Computed values

We ran PBEsol on Au3TaS4 (P-43m) (remark: doubtful) and found that its mean clamped-ion dielectric constant is 7.434 and its polarization-averaged long-wavelength refractive index is 2.727.
When SnGe3Se8 (C2) is calculated with PBEsol (remark: doubtful), the mean clamped-ion dielectric constant is 8.163 and the polarization-averaged long-wavelength refractive index is 2.857.
We ran PBEsol on AgSeF5 (Cc) and found that its mean clamped-ion dielectric constant is 2.715 and its polarization-averaged long-wavelength refractive index is 1.648.
We ran PBEsol on Ga3Al3SbP2As3 (Cm) (remark: doubtful) and found that its mean clamped-ion dielectric constant is 11.40 and its polarization-averaged long-wavelength refractive index is 3.377.